Computed values

Compound	Symmetry	Method	Remark	Result
double perovskite Sr2ErRuO6	-	r²SCAN	-	stiffness matrix element C46 3.9 GPa
Rb3Ce2TbS6	C2/m	r2SCAN+rVV10	-	Ce site magnetic moment without the 4f moments on Tb 0.99 μ_B
La3Cu4P4F2	I4/mmm	r²SCAN	-	density of states at the Fermi energy 0.18 per eV per atom
Ra2TaMoO6	Fm-3m	HSE	-	computed minimum direct energy gap 2.24 eV
LaCoCuP2	I-4m2	r²SCAN	-	Co–P nearest-neighbor distance 2.31 Å; Cu–P nearest-neighbor distance 2.31 Å; La–P nearest-neighbor distance 3.13 Å
Ag2MoTe4O12	C2/c	r²SCAN	-	elastic shear modulus 15.1 GPa; Young modulus 40.3 GPa; Poisson's ratio 0.33; crystallographic density Dx 5.96 g/cc; modulus of hydrostatic compression 37.9 GPa; universal anisotropy 1.4
Cu7Zn2	P-62m	r²SCAN	-	Cu–Zn nearest-neighbor distance 2.44 Å; shortest Cu–Cu bond length 2.47 Å
Tl2AgF6	P4_2/mnm	r²SCAN	-	wavelength of the reflectance dip 400 nm; minimum reflectance of the dip 1 %
LaTaRu	P4/nmm	r²SCAN	-	reflectance at a wavelength of 450 nm 50 %; reflectance at a wavelength of 550 nm 54 %; reflectance at a wavelength of 633 nm 53 %; reflectance at a wavelength of 650 nm 53 %
Y3Rh2Ga4	C2/m	r²SCAN	-	mean Y Bader volume 15.5 Å^3; mean Rh Bader volume 25.1 Å^3; mean Ga Bader volume 20.5 Å^3
Sc2FeAlC	P4/mmm	r²SCAN	-	formation energy -0.5 eV per atom
NaCeIn2Br6	R3	r2SCAN+U	-	number of 5d electrons per cerium atom in filled states 1.6; number of 4f electrons per cerium atom in filled states 1.2; barycentre of the filled part of the Ce 4f band referenced to the valence band edge Ev -0.12 eV; number of 5s electrons per indium atom in filled states 1.9; barycentre of the filled part of the In 5s band referenced to the valence band edge Ev -2.40 eV; number of 5p electrons per indium atom in filled states 0.7
C16H19FO	P2_1	r2SCAN + SOC	-	magnitude of the valence-band spin splitting 0.00 meV; spin-splitting energy ΔE (CB) 0.00 meV
CdUF6	Fm-3m	r2SCAN+U	-	onset of opposite-spin states below the top of the valence band 3.33 eV; conduction band edge splitting ΔEc between spin channels 0.82 eV
ordered W2.5Mo0.5Cr2	P4/mmm	r²SCAN	-	volume 14 Å3/atom
Nb4Ni	Fmmm	r²SCAN	metallic, and in good metals electrons carry most of the heat	ratio of bulk to shear moduli (K/G) 3.55; speed of longitudinal sound waves 5.37 km s⁻¹; sound velocity vT (shear mode) 2.43 km s⁻¹; average speed of sound 2.74 km s⁻¹; T_Debye 320 K; minimum phonon thermal conductivity 0.88 W/m·K